Simulation summary

Compound  Space group  System  Functional  Remark  Result  measured
Tl2Be3S4  C222  -  r²SCAN+rVV10  -  volume 18.9 Å³/atom  -
InOsO₄  P2₁2₁2  -  r²SCAN  -  density 8.73 g/cm³; cohesive energy 5.03 eV/atom  -
CaAuIn  Pnma  -  GGA-PBE  -  density 7.92 g/cm³; energy above competing phases -38 meV/atom; cohesive energy 3.10 eV/atom; states at Fermi level 0.458 per eV per atom  -
Co₂Rh₄GaGe  R3̄m  -  GGA-PBE  -  net magnetic moment 0.68 μB/atom  -
Sc6ZnGa  Fm-3m  -  r²SCAN  -  density 3.98 g/cm³; energy above competing phases 74 meV/atom; cohesive energy 3.79 eV/atom; states at Fermi level 0.97 per eV per atom  -
Mg2MnMoO6  R3  -  r²SCAN  -  calculated band gap 0.86 eV  -
Cs2BeMn2Se4  P42/nnm  -  r²SCAN  -  volume 29.0 Å³/atom  -
Cs4PtGe4  I-4  -  GGA-PBE  -  net magnetic moment 0.00 μB/atom  -
HoPt₂Ge  P6₃/mmc  -  GGA-PBE  4f moments left out  net magnetic moment 0.00 μB/atom  -
Pb₂Bi₂Se₅  P3̄m1  -  r²SCAN+rVV10  -  net magnetic moment 0.00 μB/atom  -
Mn₂Pd  I4/mmm  -  GGA-PBE  -  largest atomic moment 3.35 μB; magnetisation 0.00 T; size of the spin polarisation at Fermi level 0.0 %; lead of parallel spins over the best other order -308 meV per magnetic atom  -
BiNiO₃  R3c  -  r²SCAN+U  -  formation energy -1.14 eV/atom  -
Y₄MgSe₃S₄  Cm  -  r²SCAN  -  net magnetic moment 0.00 μB/atom  -
LiInTe₂  P4̄m2  -  GGA-PBE  -  density 4.63 g/cm³; energy above competing phases 8 meV/atom; cohesive energy 2.82 eV/atom  LiInTe2 (tetragonal, I-42d): density = 4.87 g/cm³
Ca₄LaMg₄In  P4/mmm  -  GGA-PBE  -  largest atomic moment 0.10 μB; magnetisation 0.01 T; size of the spin polarisation at Fermi level 6 %; lead of parallel spins over the best other order 2 meV per magnetic atom  -
Sr₂LaF₇  P3m1  -  HSE  -  formation energy -4.14 eV/atom  -
NaBiV₂O₆  P4mm  -  r²SCAN+rVV10  -  net magnetic moment 0.00 μB/atom  -
LiNi₂VO₄  P1̄  -  r²SCAN+U  -  volume 9.0 Å³/atom  -
BiCuSe₂  P3m1  -  r²SCAN+rVV10  -  formation energy -0.30 eV/atom  BiCuSe2 (phase not stated): formation enthalpy = -105.9 kJ/mol (298 K, EMF)
Li₂SnSiSe₄  I4̄2m  -  r²SCAN+rVV10  -  density 4.38 g/cm³; energy above competing phases 27 meV/atom; cohesive energy 3.63 eV/atom  -
MgZr₂Ni₂  P4/mbm  compare: mixture  RPBE  -  volume in RPBE 17.80 Å³ per atom; formation energy in RPBE -0.383 eV per atom  -
KNa₂CuO₂  I4mm  -  GGA-PBE  -  volume 17.6 Å³/atom  -
Cu2SiS3  Cmc21  -  HSEsol  -  formation energy -0.61 eV/atom  -
BaCuAs  P6₃/mmc  -  HSE  -  net magnetic moment 0.00 μB/atom  -
LaAlH₆  R3̄m  -  QSGW  -  calculated band gap 4.51 eV  -
BaPbBr₄  Pmn2₁  -  HSE  -  calculated least direct gap 4.09 eV  -
NbBr3F2  I-4  -  r²SCAN+rVV10  -  volume 27.6 Å³/atom  -
MoBr₃  R3̄  -  r²SCAN  -  largest atomic moment 2.15 μB; magnetisation 0.00 T; lead of parallel spins over the best other order -25.3 meV per magnetic atom  -
Na2Pd2O3  P-1  -  r²SCAN  -  calculated band gap 0.83 eV  -
La5CoSi4  P-1  -  r²SCAN  -  largest atomic moment 1.45 μB; magnetisation 0.00 T; size of the spin polarisation at Fermi level 0.0 %; lead of parallel spins over the best other order -45 meV per magnetic atom  -
MgSO4  I-4  start: r²SCAN  GW (G0W0@r²SCAN)  -  calculated band gap 9.84 eV  -
Mn₃Ta₆O₁₁  P3̄m1  -  r²SCAN+U  -  formation energy -2.38 eV/atom  -